compound  space group  method  mean Sb–neighbor distance (12 nearest neighbors) [Å]  mean As–neighbor distance (12 nearest neighbors) [Å]
As2Bi6La3Sb  C2/m  PBEsol  3.432  3.402